compound	symmetry	case	functional	remark	A_iso(¹⁸³W) [MHz]
monoclinic hafnium dioxide	#14	W replacing Hf next to Zr replacing Hf (W_Hf–Zr_Hf), charge 0, spin 1, about C1 symmetry, nucleus: W with 7 O at 2.02 to 2.20 Å, part of the defect and with the most spin	DD-PBE0 on HSE06 geometries	transition-metal guests' couplings missed their lab check; much of the isotropic part may be the PAW potential's error; the PAW potential made test molecules' isotropic parts too large; the orbital term is left out, and may be large; the isotropic part lacks core polarization	-196